First-principles data

With rev-vdW-DF2, we obtain for SiHCl2* → SiHCl* + Cl* on Ni/Si-terminated NiSi(111) (remark: not checked against measurements) a surface reaction energy ΔE, each adsorbate in its own cell of -0.56 eV.

Calculations on the reaction MoO2Cl2* + SiH3* → MoO2Cl* + SiH3Cl* on Si-terminated Mo5Si3(110) with rev-vdW-DF2 (remark: this method missed its lab check) yield an energy barrier measured from the isolated adsorbed reactants of 1.28 eV.

Calculations on an extra Al atom in amorphous Si2N2O (charge 0, mean over cells' lowest sites) with HSE06 on r²SCAN geometries (remark: not checked against measurements; a learned potential made the glass; charge or spin leaves the guest in some cells; the guest binds to a flaw of the glass in some cells; the glass settled further in some cells) yield a solution energy relative to a free Al atom of -3.09 eV.

Calculations on the gas-phase dissociation TaO2F → TaOF + O with PBE0-D3(BJ)//ωB97X-D3(BJ) (remark: not checked against measurements) yield an energy required to break the bond at T = 0 K of 6.68 eV.

With DLPNO-CCSD(T)/CBS//B3LYP-D4 plus ωB97M-V/SMD solvation, we obtain for F⁻ attack on SiCl3-Cl in water with cleavage of the Si–Cl bond (3 further explicit waters, etchant at 1 mol/L, associative path) (remark: this method missed its lab check; in ωB97M-V/SMD it lies below a neighboring minimum, so is no barrier from that side) a Gibbs free energy of the first transition state (Si-F bond formation) relative to the separated reactants at 25 °C of 44.0 kJ mol⁻¹.

With r2SCAN meta-GGA, we obtain for a Ga atom (bonded to 5 O; 4.00 Å from the defect) at an O vacancy holding one H (charge +1; as H on metal; the missing O was bonded to 1 Ga and 3 Zn; nearest metals Zn at 1.8 Å, Zn at 1.9 Å, Zn at 2.6 Å, Ga at 3.0 Å and In at 3.4 Å) in InGaZnO4 (amorphous) (remark: not checked against measurements; a learned potential made the glass; without the cell's charged background, about 0.2 eV higher per unit of positive charge; with the core hole its sign may differ) a Ga 1s binding energy shift without final-state effects, relative to the Ga average in the defect-free film of 0.08 eV and an initial-state chemical shift of the Ga 1s XPS binding energy from the same atom's defect-free value of -0.03 eV.

Calculations on a Si atom (in C7H20NSi, which has no bond to the surface; bonded to 3 C and N) of reacted SiMe3(NEt2) (turned into C7H20NSi (with H from the slab, with no bond to the surface)) on H/Ru(0001) (1 ML, fcc hollow) (coverage 0.99 per nm²) with r²SCAN on r²SCAN+rVV10 geometries (remark: other products may be lower) yield a Si Bader charge (ground state) of 2.82 e.

Calculations on Zr on Al's site in Zr4Al3 [P6/mmm] with RPBE + defect scattering theory (remark: not checked against measurements) yield a direction-averaged residual resistivity per atomic percent in the dilute limit of 54.9 μΩ cm per at.%.

With CCSD(T)//ωB97X-D3(BJ), we obtain for gaseous RuF2(CO) (name: carbonyldifluororuthenium) (remark: not checked against measurements) an ionisation energy (vertical) of 9.91 eV, an adiabatic ionization potential of 9.38 eV, a vertical first electron affinity of 2.67 eV, an adiabatic electron affinity EA_ad of 2.91 eV and an anion vertical electron detachment energy (VEDE) of 3.10 eV.

Calculations on a Cl atom (bonded to Al of the surface) of reacted SiCl4 (split into Cl3Si (on Al) and Cl (on Al)) on bare Al(111) (coverage 0.91 per nm²) with RPBE ΔSCF on r²SCAN+rVV10 geometries (remark: not checked against measurements; other products may be lower) yield a chemical shift of the chlorine 2p3/2 binding energy relative to chlorine bonded to silicon in SiCl4 vapour, corrected by adding the work function of the adsorbate-free surface of -4.56 eV.

With r²SCAN+rVV10, we obtain for the reaction [C2H5O]* + Hf(OtBu)4 → OtBu* + [C2H5O]Hf(OtBu)3 (Hf(OtBu)4 = tetrakis(tert-butoxo)hafnium) at a full inhibitor layer of ethanol (bound by EtOH + OH* → C2H5O* + H2O; 5.9 per nm²) on amorphous HfO2 surface bearing 6.7 OH groups per nm² (1.19 nm² cell) (remark: not checked against measurements; in the adsorbed product the ligand only bridges to the surface; one patch of a glass that a learned potential made) a reaction energy with the products still adsorbed, referenced to the separated reactants of 1.57 eV.

With PBEsol ΔSCF on r²SCAN+rVV10 geometries, we obtain for an O atom (bonded to 3 Mo of the surface) of the adsorbed product of the step OH* → O* + H* (earlier: OH is adsorbed alone) on bare Mo(110) (coverage 0.89 per nm²) (remark: not checked against measurements; the product may have lower forms) an O 1s BE shift from O with 2 bonded H neighbors in H2O vapor (WF of the adsorbate-free surface added) of -4.62 eV.

Calculations on a pair of neutral Ti and Pd atoms in vacuum (lowest electronic state found) with scalar-relativistic r²SCAN yield a highest occupied molecular orbital energy at a separation of 0.6 Å of -3.39 eV, a highest occupied molecular orbital energy at a separation of 0.7 Å of -3.76 eV, a highest occupied molecular orbital energy at a separation of 0.8 Å of -3.85 eV, a highest occupied molecular orbital energy at a separation of 0.9 Å of -4.01 eV, a highest occupied molecular orbital energy at a separation of 1 Å of -4.09 eV and a highest occupied molecular orbital energy at a separation of 1.1 Å of -2.88 eV.

With r²SCAN+rVV10, we obtain for MoO2Cl2 adsorbed on a full inhibitor layer of acetylacetone (enol) (bound by Hacac → C5H7O2* + H*; 2.6 per nm²) on bare (001) face of TiSi2 in the C54 structure (Strukturbericht notation) (1.57 nm² cell) (remark: not checked against measurements; the adsorbed precursor is ionized, so this holds only at about one per cell; the slab has a lower form) a ΔE_ads for the molecularly adsorbed state (negative = stable) of -0.95 eV.

With rev-vdW-DF2, we obtain for the reaction cyclo[C(CH3)(O)CHCHCHCH]* → CH3C(O)CHCHCHCH* on Rh(211) a carbon–carbon distance in the transition structure (bond being broken) of 2.00 Å, an imaginary frequency of the transition state (magnitude, rigid slab) of 343 cm-1, a q_ads(TS), net Bader charge of -0.55 e and a ZPVE correction to the forward barrier height of -0.07 eV.

Calculations on Si-doped wurtzite Al0.75Sc0.25N with Si on 12.5% of cation sites and charge-compensating vacancies on 4.17% of cation sites (stress-free, one quasi-random Al28Sc12Si6N48 cell) with r²SCAN+rVV10 yield a static k value perpendicular to the c-axis at fixed strain of 9.49 and a static dielectric constant along c at fixed strain of 13.60.

Calculations on the aqueous conversion of [Co(C2H5O7P2)(H2O)4]⁻ (octahedral, quartet, ligand bound by 2 phosphoryl O, protonated at alcohol O and phosphoryl O) to [Co(C2H5O7P2)(H2O)3]⁻ (trigonal bipyramidal, quartet, ligand bound by 2 phosphoryl O, protonated at alcohol O and phosphoryl O) (balanced by liquid water; ligand, in any protonation state: 1-hydroxyethane-1,1-diphosphonate) with PBE0-D3(BJ)/SMD//B3LYP-D4 with no outer waters (remark: not checked against measurements) yield a standard-state Gibbs free energy change (25 °C) of 5.1 kJ mol⁻¹.

With r²SCAN+rVV10, we obtain for the reaction [C2H3O2]* + Mo(CO)6 → [C2H3O2]Mo(CO)5* + CO at a full inhibitor layer of acetic acid (bound by AcOH + OH* → C2H3O2* + H2O; 5.4 per nm²) on amorphous Al2O3 surface bearing 7.2 OH groups per nm² (1.11 nm² cell) (remark: not checked against measurements; one patch of a glass that a learned potential made; the reference layer relaxed to a lower form; the slab has a lower form) an E_TS relative to the separated reactants of 0.72 eV, a reaction barrier from the adsorbed state of 1.29 eV, a reaction energy with the products still adsorbed, referenced to the separated reactants of 0.16 eV and a ΔE_r for non-interacting reactants going to non-interacting products of 0.33 eV.

With r²SCAN-D4//ωB97X-D3(BJ), we obtain for the gas-phase dissociative ionization e⁻ + P(OMe) → P + OCH3⁺ (rearranged) + 2 e⁻ (remark: not checked against measurements) a minimum energy thermochemically required for the reaction at 0 K of 10.63 eV.

Calculations on F on O's site in amorphous In-Ga-Zn oxide (In:Ga:Zn = 4:1:1) (at an O site originally bonded to Ga at 1.82 Å, In at 2.11 Å, In at 2.17 Å, Fermi level at the conduction band minimum, against ½F2 and ½O2) with HSE06 (relaxed in HSE06) (remark: a learned potential made the glass; not checked against measurements; one site in one model) yield an E_form, charge state +1 of -1.29 eV and an E_form, charge state -1 of 1.61 eV.

With rev-vdW-DF2//r²SCAN+rVV10, we obtain for AlCl3/Ge(111):Cl, with each top-layer Ge bonded to a single Cl (coverage 0.80 per nm², intact) (remark: not checked against measurements) an adsorption energy referenced to half a gas-phase Al2Cl6 molecule of 0.31 eV.

With r²SCAN+rVV10, we obtain for the etch step (*Si)2(*SiF)Si• + PF5(g) → (*Si)2(*SiF)SiF + PF4(g) (the dangling bond taking F from PF5) on (2×1) Si(100) with F on every dimer atom, one each (1.18 nm² cell) (remark: its electronic state is in doubt) a difference in zero-point vibrational energy between the transition state and the separated reactants of 0.01 eV.

With PBEsol on rescaled r²SCAN geometries, we obtain for a neutral W-site vacancy in C1 W2 [P-31m] (removed W referred to the pure element) (remark: not checked against measurements) an energy of formation of 1.87 eV.

With r²SCAN+rVV10, we obtain for one H2O molecule in amorphous organosilicate dielectric (SiCOH) with a CH2 bridge fraction of 0.25 (model composition Si32C16O48H32) (at one cell's bottleneck, in a ring of 9 Si, 1 C and 8 O atoms, centred 2.16 Å from the nearest atom of the undisturbed glass, closest contact H to O 1.68 Å, at the transition state) (remark: the glass is a bond-switching model) a sum of the net Bader charges of the molecule's atoms of -0.02 e, a maximum intramolecular bond length d_max of 0.969 Å, a maximum atomic displacement of the glass of 0.36 Å and a deformation energy of the glass of 0.41 eV.